* Bi$_{2}$OSe$_{2}$ (Ibam): r2SCAN occupation n_6s per Bi atom 1.9, bismuth 6s band centre (filled states only, valence band top at zero) -9.70 eV, occupation n_6p per Bi atom 1.7, bismuth 6p band centre (filled states only, valence band top at zero) -3.23 eV, occupation n_2p per O atom 4.9, oxygen 2p band centre (filled states only, valence band top at zero) -3.32 eV
* TiHgTeO$_{6}$ (P$\bar{3}$1c): r2SCAN occupation n_5d per Hg atom 9.9, mercury 5d band centre (filled states only, valence band top at zero) -4.44 eV, occupation n_3d per Ti atom 1.9, titanium 3d band centre (filled states only, valence band top at zero) -3.25 eV, occupation n_5s per Te atom 0.7, tellurium 5s band centre (filled states only, valence band top at zero) -9.45 eV